Calculated properties

## CaCrH₆ [R3̄]
DFT (LDA) results
DOS near EF (about ±0.2 eV): 0.164 states/eV per atom
spin polarisation of the electronic states near the Fermi level: 14.47 %
max. atomic spin moment ms: 2.413 Bohr magnetons

## Mn₃CoFe₆Ni₆ [I4mm], +3% uniaxial deformation along [001]
DFT-PBEsol results
cell length a: 4.834 Å
c lattice constant: 15.18 Å
mass per unit volume: 8.527 g cm⁻³
mean NN distance: 2.415 Å
smallest first-neighbour distance of manganese: 2.417 Å
longest Mn bond length in the first coordination shell: 2.646 Å